compound, symmetry, method, result
Sc2GeP, "R-3m, #166", r2SCAN, "ε″ (interband, 3 eV) 13; ε″ (interband, 5 eV) 7.9"
TaNb2C3, C2/m, r2SCAN, "ε″ (interband, 0.5 eV) 43; ε″ (interband, 0.75 eV) 30; ε″ (interband, 1 eV) 13; ε″ (interband, 1.25 eV) 9.3; ε″ (interband, 1.5 eV) 9.2; ε″ (interband, 2 eV) 9.0"
LaPdAl2, "Cmcm, #63", r2SCAN, "ε″ (interband, 3 eV) 9.7; ε″ (interband, 5 eV) 8.3"
Rh3Ga2Al, "P4/mmm, #123", r2SCAN, "ε″ (interband, 0.5 eV) 18; ε″ (interband, 0.75 eV) 21; ε″ (interband, 1 eV) 21; ε″ (interband, 1.25 eV) 19; ε″ (interband, 1.5 eV) 17; ε″ (interband, 2 eV) 13"
Sr2MgAu4Ge3, P-4m2, r2SCAN, "ε″ (interband, 3 eV) 11; ε″ (interband, 5 eV) 6.1"
Y5Sb4S, "I4/m, #87", r2SCAN+rVV10, "ε″ (interband, 0.5 eV) 3.2; ε″ (interband, 0.75 eV) 1.4; ε″ (interband, 1 eV) 1.6; ε″ (interband, 1.25 eV) 5.8; ε″ (interband, 1.5 eV) 7.2; ε″ (interband, 2 eV) 9.8"
Sr3Au2In3, Cmcm, r2SCAN, "ε″ (interband, 3 eV) 8.4; ε″ (interband, 5 eV) 4.9"
Li2PdAl, "F-43m, #216", r2SCAN, "ε″ (interband, 3 eV) 3.2; ε″ (interband, 5 eV) 6.4"
La6In5Bi, "Immm, #71", r2SCAN, "ε″ (interband, 3 eV) 11; ε″ (interband, 5 eV) 7.3"
Ba2Pd3PtGa4, "P-4m2, #115", r2SCAN, "ε″ (interband, 0.5 eV) 90; ε″ (interband, 0.75 eV) 59; ε″ (interband, 1 eV) 34; ε″ (interband, 1.25 eV) 24; ε″ (interband, 1.5 eV) 23; ε″ (interband, 2 eV) 11"
BaMgAg2, "R3m, #160", r2SCAN, "ε″ (interband, 0.5 eV) 55; ε″ (interband, 0.75 eV) 53; ε″ (interband, 1 eV) 28; ε″ (interband, 1.25 eV) 18; ε″ (interband, 1.5 eV) 14; ε″ (interband, 2 eV) 7.0"
Ca2Au2Al, "C2/c, #15", r2SCAN, "ε″ (interband, 0.5 eV) 88; ε″ (interband, 0.75 eV) 49; ε″ (interband, 1 eV) 36; ε″ (interband, 1.25 eV) 26; ε″ (interband, 1.5 eV) 17; ε″ (interband, 2 eV) 9.9"